Computed values

| compound | space group | case | theory | remark | result | measured |
|---|---|---|---|---|---|---|
| HgPb₂Te₂Cl₂ | C2/m, monoclinic | - | r²SCAN | - | mean first-shell distance at the Te site 2.693 Å | - |
| WV2CrN4 | Cmmm | - | GGA-PBEsol | - | magnetization M 0.19 Bohr magnetons per atom | - |
| NiIrFeNb | Pmmm, orthorhombic | - | PET-OMat-S (machine-learned potential) | - | lowest zone-centre optic mode frequency (negative when imaginary) 144.4 cm⁻¹ | - |
| Ga₂Ti₆Se | Fm3̄m, cubic | - | HSE | - | volume 17.6 Å³/atom | - |
| AlCuSe₂ | R3m, rhombohedral | - | vdW-DF-cx | - | calculated bandgap energy 0.00 eV | AlCuSe2 (chalcopyrite, I-42d): band gap 2.71 eV |
| DyTi2InGa3 | Fmm2 | +1.8% shear strain between [001] and [010] | GGA-PBEsol | - | calculated bandgap energy 0.00 eV | - |
| VInCd₂As₄ | I4̄, tetragonal | +1.5% biaxial strain in the (001) plane | GGA-PBEsol | - | electronic density of states near the Fermi level (within about 0.2 eV) 0.189 states/eV per atom; E_strained − E_unstrained 1.887 meV/atom; avg. in-plane stress (+ = tension) 0.794 GPa | - |
| Ca2MgS3 | P-3m1 | - | WC | without LO-TO splitting | highest phonon wavenumber at q = 0 (without LO–TO splitting) 351 cm⁻¹ | - |
| Al₂Ga₄PSb₅ | P3m1, trigonal | +0.75% uniaxial strain along [1-100] | r²SCAN | - | mean transverse normal strain -0.152 % | - |
| Ni₇Rh | Fm3̄m, cubic | - | v2-sregTM | - | calculated bandgap energy 0.00 eV | - |
| Ru3As | Pm-3n | - | SevenNet-0 (machine-learned potential) | - | volume 14.1 Å³/atom | - |
| ScYGe₂O₇ | C2, monoclinic | - | r²SCAN | - | volume 13.2 Å³/atom | - |
| AlIn₂As₂Sb | P3̄m1, trigonal | - | r²SCAN | - | volume 23.0 Å³/atom | - |
| Ni₃Ag₃Co₂ | Amm2, orthorhombic | - | r²SCAN | - | electronic density of states near the Fermi level (within about 0.2 eV) 0.636 states/eV per atom; spin polarization near the Fermi level -55.53 %; highest spin magnetic moment among all atomic sites 1.987 μ_B | - |
| Lu2InGaC2O2 | P3m1 | - | r²SCAN | - | incompressibility 155 GPa | - |
| Cu5Rh7 | P3m1 | - | PET-OMat-S (machine-learned potential) | - | lowest zone-centre optic mode frequency (negative when imaginary) 28.74 cm⁻¹ | - |
| In₂Sr₃O₆ | I4/mmm, tetragonal | +1.5% biaxial strain in the (001) plane, other dimensions held | HLE16 | - | direction-averaged hole mass mh (harmonic mean) 1.550 m₀ | - |
| Al₃Rh₄Sc | Pmmm, orthorhombic | - | PET-OMat-S (machine-learned potential) | - | isotropic shear modulus μ (Hill approximation) 82.97 GPa; Young's modulus (Voigt–Reuss–Hill average) 214.9 GPa; Poisson's ratio (Voigt–Reuss–Hill average) 0.295; aggregate compressional wave velocity VP 6.047 km s⁻¹; S-wave velocity of the polycrystalline material 3.260 km s⁻¹; Debye temperature (elastic) 446.5 K | - |
| Fe₄PtZr₅ | P4/mmm, tetragonal | spins ferromagnetic | r²SCAN | - | electronic density of states near the Fermi level (within about 0.4 eV) 0.697 states/eV per atom; spin polarization near the Fermi level 1.64 %; highest spin magnetic moment among all atomic sites 1.491 μ_B | - |
| Ga₅PtZr₃ | P6̄2m, hexagonal | - | SCAN+rVV10 | - | electronic density of states near the Fermi level (within about 0.2 eV) 0.612 states/eV per atom | - |
| Ti₂MgC | R3m, rhombohedral | - | HSE | without LO-TO splitting | highest phonon wavenumber at q = 0 (without LO–TO splitting) 653 cm⁻¹ | - |
| BiScNa₂Se₂S₂ | P2/m, monoclinic | +1.5% biaxial strain in the (001) plane | SevenNet-0+D3(BJ) (machine-learned potential) | - | volume 23.1 Å³/atom | - |
| Pb6Se5Te | P-3m1 | - | PET-OMAD-S (machine-learned potential) | - | isotropic shear modulus μ (Hill approximation) 21.70 GPa; Young's modulus (Voigt–Reuss–Hill average) 56.30 GPa; C11 75.37 GPa; C12 24.55 GPa; C13 39.51 GPa; C33 58.75 GPa | - |
| GaNb₂C MAX phase | - | +2.4% uniaxial strain along [11-20] | WC | - | electronic density of states near the Fermi level (within about 0.2 eV) 0.451 states/eV per atom | - |